* CaMgZn2O4 (Cmc21): r²SCAN static dielectric constant 7.8
* BaWO3F2 (P21): r²SCAN static dielectric constant 19.1
* Ac2CuSbTe5 (Pnma): r²SCAN static dielectric constant 32.4
* ordered PbZr0.75Ti0.25O3 (Pm): HSE static dielectric constant 64.1 [experiment: PbZr0.75Ti0.25O3 (alloy): static permittivity 380 (ceramic, doped with 1 mol% Nb2O5)]
* HgTi2O5 (P-1): r2SCANh static dielectric constant 10.9
* calcite-type GaBO3: r²SCAN static dielectric constant 10.0
* MgSb2Se2S2 (P63mc): r2SCAN+rVV10 static dielectric constant 62.5
* BaAcScZrO6 (C2/m): DFT-LDA static dielectric constant 36.7